First-principles data

Cd_Al at the Σ7 (321)[-111] STGB in fcc Al, one Cd atom per 0.30 nm² of boundary, pulled along its normal at 0 K with the lateral lattice held, 52-site bicrystal 4.9 Å across at its narrowest with boundaries 14 Å apart by DFT-PBEsol (remark: not checked against measurements) → change in the ideal tensile strength from the clean boundary's -16.8 %
interstitial nitrogen in the Σ5 (310)[001] symmetrical tilt grain boundary of face-centred cubic Cu, one N atom per 0.20 nm² of boundary, pulled along its normal at 0 K with the lateral lattice held, 40-site bicrystal 3.6 Å across at its narrowest with boundaries 12 Å apart by DFT-PBEsol (remark: not checked against measurements) → change in the ideal tensile strength from the clean boundary's -22.5 %